Computed values

| compound | symmetry | case | theory | remark | result |
|---|---|---|---|---|---|
| zinc-blende GaP | - | P_i center, charge 0, Cs symmetry, local vibrational mode: the 2nd highest of 3 found about its light atoms | r²SCAN | less sure, as it changed much with one k-point; may lie within the host's longitudinal optical band | squared amplitude of the normalized mass-weighted eigenvector on a P atom close to the defect 0.24; kinetic energy distribution (KED) fraction for the P atom in the defect 0.17; modal kinetic energy fraction (one P at 2.10 Å from the defect P) 0.12; fractional contribution to the mode kinetic energy from a Ga neighbour 2.22 Å away from the P of the defect 0.09 |
| cuprite Cu2O | - | N_O-H_i associate, charge 0, Cs symmetry, local vibrational mode: the 3rd highest of 5, a bend or wag of H across its bond to N | r²SCAN | the structure may be metastable in r2SCAN | kinetic energy distribution (KED) fraction for the H atom in the defect 0.64; kinetic energy distribution (KED) fraction for the N atom in the defect 0.34; angle between ⟨111⟩ and the displacement of the defect H atom 16 ° |
| zinc-blende GaSb | F-43m | Zn on Ga's site next to interstitial H, charge 0, C3v symmetry, local vibrational mode: the highest of 2, mainly a stretch of Sb-H | r²SCAN | - | kinetic energy distribution (KED) fraction for the H atom in the defect 0.99; angle between ⟨111⟩ and the displacement of the defect H atom 0 ° |
| wurtzite ZnO | P63mc | Ag on Zn's site next to Al on Zn's site, charge 0, C1 symmetry, local vibrational mode: the 3rd highest of 8 | r²SCAN | - | kinetic energy distribution (KED) fraction for the Al atom in the defect 0.36; fraction of the mode's kinetic energy on one O atom 1.80 Å from the defect Al atom 0.26; KE(O)/KE(mode) for O at 1.79 Å from defect Al (higher ratio of 2 such atoms) 0.17; proportion of the vibrational mode's kinetic energy carried by an O neighbour 1.79 Å away from the Al of the defect (lesser share of 2 such neighbours) 0.13; polar angle θ of the displacement relative to c (defect Al) 25 ° |
| zinc-blende ZnSe | F-43m | interstitial H, charge -1, C2v symmetry, local vibrational mode: the highest of 3, an asymmetric Zn-H-Zn stretch | r²SCAN | the structure may be metastable in r2SCAN | kinetic energy distribution (KED) fraction for the H atom in the defect 0.99; angle between ⟨110⟩ and the displacement of the defect H atom 1 ° |
| zinc-blende InP | F-43m, cubic | P_In-P_In associate, charge -2, C1 symmetry, local vibrational mode: the 6th highest of 10 found about its light atoms, mostly of atoms other than the defect's P and P, in a phonon gap | r²SCAN | further local modes may be missing | modal kinetic energy fraction (one P at 2.23 Å from the defect P) 0.31; squared amplitude of the normalized mass-weighted eigenvector on a P atom close to the defect 0.23; modal kinetic energy fraction (one P at 2.22 Å from the defect P) 0.08; modal kinetic energy fraction (one P at 2.25 Å from the defect P) 0.05 |
| ZrSiO4 | I41/amd, tetragonal | N_O-P_Si associate, charge 0, Cs symmetry, local vibrational mode: the 2nd highest of 2, in a phonon gap | r²SCAN | may lie within the host's longitudinal optical band | kinetic energy distribution (KED) fraction for the P atom in the defect 0.24; kinetic energy distribution (KED) fraction for the N atom in the defect 0.23; KE(O)/KE(mode) for O at 1.57 Å from defect P (higher ratio of 2 such atoms) 0.10; proportion of the vibrational mode's kinetic energy carried by an O neighbour 1.57 Å away from the P of the defect (lesser share of 2 such neighbours) 0.10; fraction of the mode's kinetic energy on one O atom 1.56 Å from the defect P atom 0.08; polar angle θ of the displacement relative to c (defect P) 1 ° |
| hexagonal GaN | - | N_i-N_i associate, charge 0, C1 symmetry, local vibrational mode: the 2nd highest of 7 found about its light atoms, mainly a stretch of N-N | r²SCAN | - | fraction of the mode's kinetic energy on the other of the two defect N atoms 0.55; modal KE fraction (N neighbor, 1.36 Å from defect N) 0.42; angle between the c axis and the displacement of the other of the two N atoms in the defect 81 ° |